Computed values

α-cristobalite SiO<sub>2</sub>(101) at a hydroxyl coverage of 4.9 nm⁻² (one OH per silanol Si), reaction O-SiMeCl2* + NH3 → O-SiMeCl(NH2)* + HCl (co-reactant's ligand exchange; following O-H* + SiMeCl3 → O-SiMeCl2* + HCl; the grafted Si is bonded to one O of the surface), 1.63 nm² cell
functional: transition-state theory on r²SCAN+rVV10
remark: this method missed its lab check on barriers; the products lie above the transition state
log10 of the barrier-crossing rate in s⁻¹ per vacant site from the gas phase at 100 °C and 1 Torr: -0.1
log10 of the barrier-crossing rate in s⁻¹ per vacant site from the gas phase at 200 °C and 1 Torr: 0.1
log10 of the barrier-crossing rate in s⁻¹ per vacant site from the gas phase at 300 °C and 1 Torr: 0.2
log10 of the barrier-crossing rate in s⁻¹ per vacant site from the gas phase at 400 °C and 1 Torr: 0.3
log10 of the rate constant (s⁻¹) for reaction from the adsorbed state at 100 °C: 0.7
log10 of the rate constant (s⁻¹) for reaction from the adsorbed state at 200 °C: 2.8